Calculations on Ti substituting for Ni at the Σ3 (112)[1-10] symmetric tilt grain boundary in CsCl-type NiAl (substituting on the most open Ni site, one solute atom per 0.80 nm²) with DFT-r2SCAN (remark: not checked against measurements) yield a solute segregation energy, referenced to a substitutional site in bulk NiAl (negative values favour segregation) of -0.67 eV.

Calculations on Al substituting for Ni at the coincidence interface of NiAl(110) with bcc Ta(110) (substituting on the most compressed Ni site, one antisite atom per 0.70 nm², matched at 2:3 surface cells, rotated by 0°, Ta strained by 0.1% and 0.1%) with DFT-r2SCAN (remark: not checked against measurements; an idealized interface, with no sites tried inside the Ta) yield a solute segregation energy, referenced to a substitutional site in bulk NiAl (negative values favour segregation) of 0.05 eV.

Calculations on P occupying Ni sites at the coincidence-lattice interface of NiAl(110) against Si-terminated SiC(111) of the 3C polytype (solute in place of Ni, 1.1 Å away from the interface plane, areal density one solute per 1.16 nm², 10:14 cell matching, rotation angle 10.9°, SiC in-plane strains of 1.4% and -0.6%) with DFT-r2SCAN (remark: not checked against measurements; an idealized interface, with no sites tried inside the SiC) yield a solute segregation energy, referenced to a substitutional site in bulk NiAl (negative values favour segregation) of -1.25 eV.

With RPBE, we obtain for S substituting for Al at the metastable form of the coincidence interface of NiAl(110) with N-terminated wurtzite AlN(000-1) (solute coverage 1 atom per 0.93 nm², 8:11 coincidence cell, 12.4° rotation, AlN strained 3.7% and -2.7%) (remark: not checked against measurements; an idealized interface, with no sites tried inside the AlN; the clean interface may be only metastable) an E_seg,min (from a substitutional site in bulk NiAl, negative if bound) of -1.78 eV.

With RPBE, we obtain for Cu substituting for Al at the coincidence interface of NiAl(110) with O-terminated α-quartz SiO2(0001) (one solute atom per 1.74 nm², matched at 15:8 surface cells, rotated by 30°, SiO2 strained by 2.9% and 0.8%) (remark: not checked against measurements; an idealized interface, with no sites tried inside the SiO2; the partner has distorted) an E_seg,min (from a substitutional site in bulk NiAl, negative if bound) of -0.17 eV.

Calculations on Si substituting for Al at the coincidence interface of NiAl(110) with two sheets of graphene (one solute atom per 1.04 nm², matched at 9:20 surface cells, rotated by 30°, graphene strained by 0.8% and -1.2%) with RPBE+D4 (remark: not checked against measurements; an idealized interface, with no sites tried inside the graphene) yield an E_seg,min (from a substitutional site in bulk NiAl, negative if bound) of -0.19 eV.

With DFT-r2SCAN, we obtain for Ni substituting for Al at the coincidence interface of NiAl(110) with Ru(0001) (one antisite atom per 0.93 nm², matched at 8:15 surface cells, rotated by 30°, Ru strained by -0.2% and -2.2%) (remark: not checked against measurements; an idealized interface, with no sites tried inside the Ru) an E_seg,min (from a substitutional site in bulk NiAl, negative if bound) of -0.20 eV.